Calculated properties

Calculations on larsenite (PbZnSiO4) with DFT-HSE06 yield a computed Eg (direct) of 4.64 eV.

With DFT-r2SCAN, we obtain for Ti4C3N(100) surface (Pm-3m) a ΔE_ads of undissociated NH3 at the r²SCAN level of -0.69 eV.

Calculations on Zn2FeTi2Sb(PO4)6 (P1) with r2SCAN+U (remark: the magnetic order is undecided) yield a maximum magnetic moment on an individual atom of 3.44 Bohr magnetons, a magnetization of 0.13 T and an energy of the lowest non-ferromagnetic order relative to the ferromagnetic state of 0.0 meV per magnetic atom.

With DFT-HSE06, we obtain for HfGeO4 (hafnium germanate) (I4_1/amd) a computed band-gap energy of 6.3 eV.

Calculations on Rb2MoO4 (C2/m) with r2SCAN+rVV10 yield a magnetic moment of 0.0 Bohr magnetons per atom.

Calculations on KNaTeO3 (P-3) (gap: HSE06) with the Bethe-Salpeter equation (on r2SCAN's bands) yield an Eb^BSE (lowest singlet exciton) of 1.628 eV, an energy of the first bright exciton relative to the lowest singlet exciton of 0.000 meV, an E(first non-dark singlet) − E(S1) of 0.000 meV, a total oscillator strength f_tot of the first bright exciton of 1.16 per nm³, a f_osc (first bright exciton, optimal polarization) of 1.7 per nm³ and an E(S1) − E(T1) of 846.8 meV.

With r2SCAN+rVV10, we obtain for In4Se3S2 (C2/m) a ρ of 5.02 g/cm³, an energy above the lowest-energy combination of other phases of 87 meV/atom and an atomisation energy per atom of 3.38 eV atom⁻¹.

Calculations on Rh3CuZn4 (I4/mmm) with DFT-r2SCAN yield a formation energy from the elements of -0.4 eV atom⁻¹.

Calculations on a neutral missing Ni atom in NdNiSi2 (Cmcm) with DFT-r2SCAN (remark: 4f moments left out) yield a total magnetic moment difference (cell with one vacancy minus perfect cell) of 0.00 Bohr magnetons.

With DFT-r2SCAN, we obtain for Fe5Pt3(104) surface (P4/mmm) an E_surf of 1.9 J/m².

With r2SCAN+rVV10, we obtain for Ca2ZnP2 (Cmc21) a formation energy from the elements of -1.2 eV atom⁻¹.

Calculations on NiGa7Mo8O32 (Fmm2) with r2SCAN+U yield a formation energy from the elements of -2.0 eV atom⁻¹.